Sc4Ru3Ag in R-3m / r²SCAN / mean Bader basin volume (Sc) 10.4 Å³ / mean Bader basin volume (Ru) 23.9 Å³ / mean Bader basin volume (Ag) 22.7 Å³
tetragonal PdCuK₂F₆ in #139 / r2SCAN+U / quadrupole coupling size (Cu) 126 MHz / highest NQR line (Cu) 62.8 MHz
cubic AuCo₂Te₄ in #227 / r²SCAN / field gradient Vzz (Co) -1.24 ×10²¹ V/m² / field gradient's asymmetry (Co) 0.00 / quadrupole coupling size (Co) 12.6 MHz / highest NQR line (Co) 2.70 MHz / field gradient Vzz (Au) 0.00 ×10²¹ V/m² / field gradient Vzz (Te) 12.5 ×10²¹ V/m²
monoclinic VPdMnSe₄ in #8 / HSE06 / theoretical band gap 0.0 eV
BiCrO3 in Pnma / r2SCAN+U / elastic constant (C44) 80.7 GPa / elastic constant (C55) 98.6 GPa / elastic constant (C66) 101 GPa
orthorhombic OsNiLa in #74, osmium-189 Mössbauer spectra / r²SCAN / isomer shift against a source of ¹⁸⁹Ir (Os) -1.61 mm/s
orthorhombic PdNiAgO₄ in #74 / r2SCAN+U / states at the Fermi level per eV per atom of its element (Ag 4d) 0.27 / states at the Fermi level per eV per atom of its element (Ni 3d) 0.15 / states at the Fermi level per eV per atom of its element (Pd 4d) 0.045 / states at the Fermi level per eV per atom of its element (O 2p) 0.15
monoclinic RuGdO₄ in #15 / HSE06 / theoretical least direct gap 2.27 eV
monoclinic PuCe₂Na₃Te₆ in #12 / r2SCAN+rVV10 shifted to the HSE06 gap / refractive index at 589 nm (perpendicular to the ab plane) 2.43 / refractive index at 589 nm (along b) 2.69 / refractive index at 589 nm (along a) 2.78
cubic SnZnZr₆ in #200 / r²SCAN / absorption of a small sphere in water (400 to 700 nm) 17 μm²/μm³ / absorption of a small sphere in water (700 to 1350 nm) 3.8 μm²/μm³
LaFeSiN in P4/nmm / r²SCAN / unscreened plasma energy of free electrons 2.88 eV / least unscreened plasma energy over polarisations 2.51 eV / lowest plasmon 14.55 eV / sunlight absorbed by an opaque piece 60 % / daylight through a 10 nm film 37 % / width of hyperbolic range 0.00 eV
tetragonal AlMnY₂C in #123 / r²SCAN / field gradient Vzz (Al) -0.42 ×10²¹ V/m² / field gradient's asymmetry (Al) 0.00 / quadrupole coupling size (Al) 1.50 MHz / highest NQR line (Al) 0.450 MHz / field gradient Vzz (C) -0.79 ×10²¹ V/m² / field gradient's asymmetry (C) 0.00
tetragonal Au₂PdMn in #123 / r²SCAN / wavelength (dip in reflectance) 440 nm / reflectance (dip in reflectance) 47 %
triclinic (C₆H₈N₂)(C₆I₂F₄) in #2 / r2SCAN+rVV10 / electron effective mass 4.30 electron masses
orthorhombic GeO in #57 / r2SCAN+rVV10 shifted to the HSE06 gap / refractive index at 589 nm (along a) 2.34 / refractive index at 589 nm (along b) 2.41 / refractive index at 589 nm (along c) 2.55; vs expt.: GeO (amorphous): refractive index 1.78
hexagonal GaZn₄Sc in #191 / r²SCAN / interband ε2 (0.5 eV) 37 / interband ε2 (0.75 eV) 31 / interband ε2 (1 eV) 36 / interband ε2 (1.25 eV) 36 / interband ε2 (1.5 eV) 31 / interband ε2 (2 eV) 21